Computed values

| Crystal | System | Method | Remark | 200 eV total electron ionisation (EI) cross-section [Å²] | 500 eV total electron ionisation (EI) cross-section [Å²] | 1000 eV total electron ionisation (EI) cross-section [Å²] |
|---|---|---|---|---|---|---|
| gaseous SnF4(OMe2) | name: (dimethyl ether)tetrafluorotin | binary-encounter-Bethe (BEB) theory on G0W0 levels//ωB97X-D3(BJ) | not checked against measurements | 12.9 | 8.22 | 5.15 |
| gaseous HfF3(OH) | name: trifluoro(hydroxo)hafnium | binary-encounter-Bethe (BEB) theory on G0W0 levels//ωB97X-D3(BJ) | not checked against measurements | 8.27 | 5.40 | 3.42 |
| gaseous OsF5 | name: osmium pentafluoride | binary-encounter-Bethe (BEB) theory on G0W0 levels//ωB97X-D3(BJ) | not checked against measurements | 9.66 | 6.43 | 4.11 |